First-principles data

r²SCAN predicts that a substitutional Sc impurity at the B site (Sc_{B}) in zinc-blende boron monoarsenide (net spin 1 μB at charge +1 and 0 μB at charge 0) (remark: it has rearranged away from the named sites; one charge would lose its carrier to a band; such values missed their lab check) has an effective vibrational quantum ħΩ at charge +1 along the generalized coordinate Q between charge states +1 and 0 of 15 meV, a reorganisation energy λ for q = 0, starting at the q = +1 equilibrium geometry of 0.36 eV, a Huang–Rhys S of the final charge state 0 after a vertical transition at the geometry of charge state +1 of 20, an effective vibrational quantum ħΩ at charge 0 along the generalized coordinate Q between charge states +1 and 0 of 18 meV and a FWHM at 0 K of the luminescence from electron capture by a centre of charge +1 of 0.10 eV. DD-r2SCAN predicts that the Fe–In complex (Fe_{Ga}–In_{Ga}) in wurtzite gallium mononitride (net spin 4 μB at charge +1 and 5 μB at charge 0) (remark: such values missed their lab check) has an effective vibrational quantum ħΩ at charge +1 along the generalized coordinate Q between charge states +1 and 0 of 38 meV, a reorganisation energy λ for q = 0, starting at the q = +1 equilibrium geometry of 0.40 eV, a Huang–Rhys S of the final charge state 0 after a vertical transition at the geometry of charge state +1 of 6.9, an effective vibrational quantum ħΩ at charge 0 along the generalized coordinate Q between charge states +1 and 0 of 49 meV and a FWHM at 0 K of the luminescence from electron capture by a centre of charge +1 of 0.40 eV. r²SCAN gives the Pt–S complex (Pt_{Si}–S_{Si}) in diamond cubic elemental silicon (#227) (net spin 1 μB at charge -1 and 0 μB at charge -2, in a metastable form at charge -1) (remark: it has rearranged away from the named sites; one charge is never the lowest (negative U); such values missed their lab check) an effective vibrational quantum ħΩ at charge -1 along the generalized coordinate Q between charge states -1 and -2 of 8 meV, a reorganisation energy λ for q = -2, starting at the q = -1 equilibrium geometry of 0.12 eV, a Huang–Rhys S of the final charge state -2 after a vertical transition at the geometry of charge state -1 of 8.5, an effective vibrational quantum ħΩ at charge -2 along the generalized coordinate Q between charge states -1 and -2 of 14 meV and a FWHM at 0 K of the luminescence from electron capture by a centre of charge -1 of 0.10 eV. DD-r2SCAN predicts that the Al–vacancy complex (Al_{Hf}–V_{O}) in monoclinic hafnium(IV) oxide (on the O site with 3 Hf neighbours at a mean 2.08 Å, net spin 1 μB at charge +2 and 0 μB at charge +1, in a metastable form at charge +1) (remark: such values missed their lab check) has an effective vibrational quantum ħΩ at charge +2 along the generalized coordinate Q between charge states +2 and +1 of 21 meV, a reorganisation energy λ for q = +1, starting at the q = +2 equilibrium geometry of 1.71 eV, a Huang–Rhys S of the final charge state +1 after a vertical transition at the geometry of charge state +2 of 52, an effective vibrational quantum ħΩ at charge +1 along the generalized coordinate Q between charge states +2 and +1 of 30 meV and a FWHM at 0 K of the luminescence from electron capture by a centre of charge +2 of 0.50 eV. r²SCAN predicts that a substitutional C impurity at the N site (C_{N}) in c-boron nitride (net spin 0 μB at charge +1 and 1 μB at charge 0) (remark: one charge would lose its carrier to a band; such values missed their lab check) has an effective vibrational quantum ħΩ at charge +1 along the generalized coordinate Q between charge states +1 and 0 of 60 meV, a reorganisation energy λ for q = 0, starting at the q = +1 equilibrium geometry of 0.37 eV, a Huang–Rhys S of the final charge state 0 after a vertical transition at the geometry of charge state +1 of 3.2, an effective vibrational quantum ħΩ at charge 0 along the generalized coordinate Q between charge states +1 and 0 of 94 meV and a FWHM at 0 K of the luminescence from electron capture by a centre of charge +1 of 0.57 eV. HSE gives a substitutional Al impurity at the Ge site (Al_{Ge}) in α-quartz germanium(IV) oxide (#152) (net spin 2 μB at charge +1 and 1 μB at charge 0, in a metastable form at charge +1) (remark: such values missed their lab check) an effective vibrational quantum ħΩ at charge +1 along the generalized coordinate Q between charge states +1 and 0 of 28 meV, a reorganisation energy λ for q = 0, starting at the q = +1 equilibrium geometry of 1.14 eV, a Huang–Rhys S of the final charge state 0 after a vertical transition at the geometry of charge state +1 of 29, an effective vibrational quantum ħΩ at charge 0 along the generalized coordinate Q between charge states +1 and 0 of 32 meV and a FWHM at 0 K of the luminescence from electron capture by a centre of charge +1 of 0.45 eV. HSE predicts that a substitutional Zn impurity at the Hf site (Zn_{Hf}) in hafnon (hafnium(IV) silicate) (net spin 2 μB at charge +2 and 1 μB at charge +1) (remark: the same atoms are lower as another defect; such values missed their lab check) has an effective vibrational quantum ħΩ at charge +2 along the generalized coordinate Q between charge states +2 and +1 of 28 meV, a reorganisation energy λ for q = +1, starting at the q = +2 equilibrium geometry of 1.32 eV, a Huang–Rhys S of the final charge state +1 after a vertical transition at the geometry of charge state +2 of 33, an effective vibrational quantum ħΩ at charge +1 along the generalized coordinate Q between charge states +2 and +1 of 34 meV and a FWHM at 0 K of the luminescence from electron capture by a centre of charge +2 of 0.53 eV. DD-r2SCAN gives a substitutional Cu impurity at the La site (Cu_{La}) in hexagonal lanthanum sesquioxide (net spin 2 μB at charge +2 and 1 μB at charge +1) (remark: it has rearranged away from the named sites; the same atoms are lower as another defect; such values missed their lab check) an effective vibrational quantum ħΩ at charge +2 along the generalized coordinate Q between charge states +2 and +1 of 22 meV, a reorganisation energy λ for q = +1, starting at the q = +2 equilibrium geometry of 1.17 eV, a Huang–Rhys S of the final charge state +1 after a vertical transition at the geometry of charge state +2 of 41, an effective vibrational quantum ħΩ at charge +1 along the generalized coordinate Q between charge states +2 and +1 of 24 meV and a FWHM at 0 K of the luminescence from electron capture by a centre of charge +2 of 0.47 eV.